At the r²SCAN level, the point defect As_Te (site 1 of 3) in ordered Sc2S0.5Te2.5 (P-1) (substitution level 1/15) shows a unit-cell parameter a of 4.015 Å, a b-axis length of 8.125 Å, a cell parameter along the c axis of 9.009 Å, an average bond length at the dopant site (4 nearest neighbors) of 2.669 Å and a volumetric strain based on volume per atom of -1.038 %.
At the GGA-PBEsol level, Ba2TiSnO6 (Fm-3m) shows a unit-cell parameter a of 8.104 Å.
According to HSE, Se substituting for O in cubic Y2O3 (Ia-3) (1 in 24) has a unit-cell parameter a of 10.69 Å, an average bond length at the dopant site (4 nearest neighbors) of 2.672 Å and a volumetric strain based on volume per atom of 2.889 %.
At the r²SCAN level, Cu2GeS2Te (Imm2) shows a unit-cell parameter a of 3.933 Å, a b-axis length of 11.46 Å and a cell parameter along the c axis of 5.551 Å.
According to r²SCAN, Bi3PS3 (P21/m) has a unit-cell parameter a of 8.224 Å, a b-axis length of 4.085 Å and a cell parameter along the c axis of 11.61 Å.
According to r²SCAN, the point defect W_Ta (site 1 of 3) in a sheet of Ta5S8 (substitution level 1/10) has a unit-cell parameter a of 3.261 Å, a b-axis length of 5.786 Å, a z_max − z_min of the atomic positions of 9.478 Å, an average bond length at the dopant site (6 nearest neighbors) of 2.457 Å and a relative change in area per atom of -0.044 %.
According to r²SCAN, In substituting for Ir (site 2 of 2) in IrSe2 (Pnma) (1 in 16) has a unit-cell parameter a of 21.25 Å, a b-axis length of 3.775 Å, a cell parameter along the c axis of 6.045 Å, an average bond length at the dopant site (6 nearest neighbors) of 2.668 Å and a volumetric strain based on volume per atom of 1.929 %.
At the r²SCAN level, CaRuNiGa2 (I-4m2) shows a unit-cell parameter a of 4.171 Å, a cell parameter along the c axis of 10.05 Å, a density ρ of 6.444 g/cm^3, a mean nearest-neighbour distance of 2.567 Å and a minimum nearest-neighbour distance of 2.401 Å.
According to r²SCAN, the point defect Re_Mo (next to 2 Mo and 6 V) in V3Mo4 (R-3) (substitution level 1/16) has a unit-cell parameter a of 11.48 Å, a cell parameter along the c axis of 5.323 Å, an average bond length at the dopant site (8 nearest neighbors) of 2.657 Å and a volumetric strain based on volume per atom of -0.206 %.
At the r²SCAN level, CuMn2Ge2 (Pmma) shows a unit-cell parameter a of 5.087 Å, a b-axis length of 4.024 Å and a cell parameter along the c axis of 6.930 Å.
According to r²SCAN, Pt substituting for Pd (site 1 of 3) in Ca2Pd4Ga3Si (P-4m2) (25% Pt) has a unit-cell parameter a of 4.301 Å, a cell parameter along the c axis of 10.03 Å, an average bond length at the dopant site (4 nearest neighbors) of 2.507 Å and a volumetric strain based on volume per atom of 0.831 %.
At the r²SCAN level, Sc substituting for Ta (site 3 of 3) in Ta5Mo (C2/m) (1 in 20) shows a unit-cell parameter a of 4.639 Å, a b-axis length of 14.04 Å, a cell parameter along the c axis of 3.269 Å, an average bond length at the dopant site (14 nearest neighbors) of 3.063 Å and a volumetric strain based on volume per atom of 0.766 %.
At the r²SCAN level, the point defect Zn_Pt in PtPdAgGa (P4mm) (x_Zn = 25%) shows a unit-cell parameter a of 2.919 Å, a cell parameter along the c axis of 7.194 Å, an average bond length at the dopant site (13 nearest neighbors) of 2.873 Å and a volumetric strain based on volume per atom of 0.202 %.
At the r²SCAN level, Zr6Fe3Al8Ni (C2) (close dopant pair) (remark: not the ground state) shows a unit-cell parameter a of 15.67 Å, a b-axis length of 9.036 Å, a cell parameter along the c axis of 9.929 Å and a minimum Ni–Ni separation of 2.618 Å.
According to r²SCAN, Zr2RhNiCu2In2 (P-4m2) has a unit-cell parameter a of 4.511 Å and a cell parameter along the c axis of 6.406 Å.
At the r²SCAN level, YPtAu2 (I-4m2) shows a unit-cell parameter a of 4.154 Å and a cell parameter along the c axis of 8.667 Å.